Calculated properties

1. CsKMg2SbAs (Imm2): mBEEF average electron effective mass 0.20 m₀
2. Cs2RbIrO6 (Fm-3m): DFT-LDA calculated minimum direct band gap 0.585 eV
3. Ge3HfO8 (P2/m): r2SCAN meta-GGA D_calc 7.184 g/cc, mean nearest-neighbour distance 1.909 angstrom, lattice parameter along the a axis 4.509 angstrom, b 2.966 angstrom, unit-cell parameter c 9.062 angstrom, angle β between the conventional lattice vectors a and c 90.34 deg
4. CsNbI6 (R-3m): HSE06 hybrid DFT calculated bandgap energy 1.3 eV
5. L10 VPt, uniaxial [001] strain of +2%: PBEsol+D3(BJ)-ATM lowest zone-center optical phonon frequency (negative if imaginary) 177.0 cm-1
6. MgRuCoSi (F-43m): PBEsol+DMFT largest lasting magnetic moment of any d shell in the paramagnetic regime 0.121 μ_B, maximum instantaneous local moment of a d shell 1.340 μ_B, ratio of the quasiparticle effective mass to the band mass 1.267
7. FePtF6 (R-3): r2SCAN+SOC total magnetic moment per atom 0.5 Bohr magnetons per atom
8. LaHg3Al (I4mm), under biaxial strain of -1% in the (001) plane: HSE06 hybrid DFT electronic DOS in a window of about ±0.2 eV centered on the Fermi energy 0.347 states/eV per atom
9. ordered K0.5Rb1.5ZnSe2 (Cm): HSE06 hybrid DFT D_calc 3.835 g/cc, mean nearest-neighbour distance 2.888 angstrom, lattice parameter along the a axis 15.38 angstrom, b 6.577 angstrom, unit-cell parameter c 7.174 angstrom, angle β between the conventional lattice vectors a and c 117.7 deg
10. RbTlS2 (P-6m2): r2SCAN meta-GGA V/N 32 Å³ per atom
11. AuGaS2 (I-42m): r2SCAN meta-GGA static εr 9
12. ZrNbCGa (P-3m1): DFT-LDA heat of formation -0.7 eV per atom
13. Nb2AuC (R-3m): HSE06 hybrid DFT electronic DOS in a window of about ±0.2 eV centered on the Fermi energy 0.414 states/eV per atom, mean Fermi speed 5.821 10⁵ m/s
14. ordered GaTe0.75Se0.25 (Pm): r2SCAN+D3(BJ) V/N 29 Å³ per atom
15. ordered ZnHf0.5Ti0.5N2 (P2/m): N12 G_Hill 76.99 GPa, Young's modulus E in the Hill approximation 206.9 GPa, ω_max(Γ) of the simulation cell 679.1 cm-1, Poisson's ratio (Voigt–Reuss–Hill average) 0.344, longitudinal wave velocity of the polycrystalline aggregate 6.205 km s⁻¹, polycrystalline shear wave velocity 3.027 km s⁻¹
16. ordered Ga0.375Al0.625As (R3m): r2SCAN0+SOC calculated minimum direct band gap 2.666 eV